{"formula": "Y3SiO", "sg": "Pnma", "xc": "Meep, on r2SCAN", "WGP extinction ratio at 365 nm [dB]": 20.4, "wire-grid transmittance T at λ = 365 nm [%]": 65}
{"formula": "HgCd2S3", "sg": "Imm2", "xc": "a model fitted to full electron-phonon transport (PBEsol, on bands fitted to HSE06's)", "peak directionally averaged thermoelectric power factor for electrons, predicted by a model fit to full matrix elements [μW/(cm K²)]": 4.6}
{"formula": "Er2Cu2Pb", "sg": "P4/mbm", "xc": "r2SCAN meta-GGA", "average volume per atom [Å3/atom]": 20.8}
{"formula": "NaBiTe2", "sg": "R-3m", "xc": "r2SCAN meta-GGA", "average volume per atom [Å3/atom]": 33.0}
{"formula": "CuMg14ZnO16", "sg": "Cmmm", "xc": "r2SCAN+U", "ω_max(Γ) without LO-TO splitting [cm^-1]": 626, "strength of the most intense infrared absorption line normalised to the summed strength of all lines [%]": 16, "maximum IR mode intensity [km/mol per formula unit]": 3138, "total integrated infrared absorption intensity per unit volume [km/mol per Å³]": 64.42, "frequency ω of the phonon with the highest infrared intensity [cm^-1]": 388}
{"formula": "Sr2Ag5ScS6", "sg": "C2/m", "xc": "HSE06 hybrid DFT", "theoretical minimum direct energy gap [eV]": 2.11}
{"formula": "Sr5MoN5", "sg": "C2/m", "xc": "HSE06 hybrid DFT", "theoretical minimum direct energy gap [eV]": 0.76, "theoretical band-gap energy (incl. SOC) [eV]": 0.60}
{"formula": "Y2TeS2", "sg": "Immm", "xc": "AMSET without the carriers' screening of phonons (r2SCAN's bands fitted to HSE06's, with spin-orbit coupling)", "fraction of hole scattering due to polar phonons in the pure crystal at 600 K [%]": 94, "p-type power factor anisotropy at 600 K (AMSET, best-axis peak over worst-axis value at the same doping)": 11.3, "p-type PF_max (AMSET, best axis, 600 K) [μW/(cm K²)]": 10.0, "electrical conductivity σ computed with AMSET for 10¹⁹ cm⁻³ hole doping at 600 K [S/cm]": 7, "μh (p = 10¹⁹ cm⁻³, 600 K, AMSET) [cm²/Vs]": 5}
{"formula": "Bi2NiO6", "sg": "P312", "xc": "r2SCAN+U", "ΔEf [eV/atom]": -0.98}
{"formula": "Ba5Ti2N6", "sg": "P-1", "xc": "HSE06+D3", "theoretical energy gap [eV]": 2.50}
{"formula": "LaOsGe3", "sg": "I4mm", "xc": "r2SCAN meta-GGA", "volumetric mass density [g/cm3]": 9.01, "E_hull (compound itself excluded from the hull) [meV per atom]": -61, "cohesive energy per atom [eV/atom]": 5.30, "DOS(EF) [per eV per atom]": 0.38}
{"formula": "Ba3IrN3", "sg": "P63/m", "xc": "Meep, on r2SCAN", "WGP extinction ratio at 193 nm [dB]": 27.9, "wire-grid transmittance T at λ = 193 nm [%]": 29}
{"formula": "Cu2CdSiTe2Se2", "sg": "C2", "xc": "r2SCAN+rVV10", "pressure coefficient of the mean refractive index [10⁻³ per GPa]": -11.20, "stress-optical constant C_max [per TPa]": 55.2, "maximum M2 (longitudinal acoustic mode) [10⁻¹⁵ s³/kg]": 38.43, "max. Brillouin FOM (n⁷p²/ρv) [10⁻⁹ m² s/kg]": 181.2}
{"formula": "AgCuZnSiTe4", "sg": "I-4", "xc": "AMSET without the carriers' screening of phonons (r2SCAN's bands fitted to HSE06's, with spin-orbit coupling)", "fraction of hole scattering due to polar phonons in the pure crystal at 600 K [%]": 93, "p-type power factor anisotropy at 600 K (AMSET, best-axis peak over worst-axis value at the same doping)": 1.1, "p-type PF_max (AMSET, best axis, 600 K) [μW/(cm K²)]": 22.4, "electrical conductivity σ computed with AMSET for 10¹⁹ cm⁻³ hole doping at 600 K [S/cm]": 104, "μh (p = 10¹⁹ cm⁻³, 600 K, AMSET) [cm²/Vs]": 65}
{"formula": "Ba6O5", "sg": "C2/m", "xc": "r2SCAN meta-GGA", "volumetric mass density [g/cm3]": 5.75, "E_hull (compound itself excluded from the hull) [meV per atom]": 60, "cohesive energy per atom [eV/atom]": 4.86, "DOS(EF) [per eV per atom]": 0.27}
{"formula": "ZrMo7", "sg": "P4/mmm", "case": "(3 1 2) slab", "xc": "DFT (PBEsol)", "surface energy per unit area [J m⁻²]": 3.03}
{"formula": "β-NaGaO2", "xc": "HSE06 hybrid DFT", "net magnetization [μ_B/atom]": 0.00}
{"formula": "Sc5Ag3", "sg": "P4/mmm", "case": "(111) surface", "xc": "r2SCAN meta-GGA", "vacuum work function [eV]": 3.31}
{"formula": "CuMg2GaSe4", "sg": "I-42m", "case": "(2 1 1) slab", "xc": "r2SCAN meta-GGA", "surface energy per unit area [J m⁻²]": 0.58}
{"formula": "MgCd3Te4", "sg": "I-42m", "xc": "r2SCAN meta-GGA", "ΔEf [eV/atom]": -0.69}
{"formula": "CaMg4Zn", "sg": "Pmma", "case": "(211) surface", "xc": "r2SCAN meta-GGA", "surface energy per unit area [J m⁻²]": 0.74}
{"formula": "Mn2VO5", "sg": "Pnma", "case": "temperature: 300, grain: 50", "xc": "Boltzmann equation in r2SCAN+U", "remark": "without scattering by spins", "κl,avg (300 K, phonon BTE, r2SCAN+U) [W/(m K)]": 2.63, "lattice thermal conductivity along the least conductive direction at 300 K (BTE, r2SCAN+U) [W/(m K)]": 2.22, "lattice thermal conductivity anisotropy κ_max/κ_min at 300 K (r2SCAN+U, BTE)": 1.45, "average lattice thermal conductivity at 300 K for a grain size of 50 nm (r2SCAN+U) [W/(m K)]": 2.0}
{"formula": "Sc6Co2In", "sg": "Immm", "xc": "r2SCAN meta-GGA", "ΔEf [eV/atom]": -0.28}
{"formula": "ordered In0.2Ga0.8Sb", "sg": "Imm2", "xc": "r2SCAN+rVV10", "net magnetization [μ_B/atom]": 0.00}